Calculated properties

HSE06 predicts that the barium lanthanum niobium oxide Ba2LaNbO6 (space group R-3) ((0001) plane strained biaxially by +1.6%, remaining dimensions unchanged) has a calculated band gap of 4.57 eV. HSE06 gives ErCoZn intermetallic (space group Imma) (remark: doubtful) a volume of 18.1 Å³ per atom. GGA-PBEsol predicts that Mg2Cd3Te5 (space group I-4m2) (+2.4% uniaxial strain along [100], other dimensions held) (remark: doubtful) has a mean electronic relative permittivity of 7.352 and a long-wavelength refractive index (mean over directions) of 2.712. HSE06 predicts that Hf3Sn (space group P63/mmc) has a volume of 21.6 Å³ per atom.